| formula | symmetry | case | theory | DOS within ~0.4 eV of E_F [states/eV per atom] |
|---|---|---|---|---|
| NbPd9Ag2 | P4/mmm | Cd substituting for Ag, 1 in 4 | DFT-LDA | 0.855 |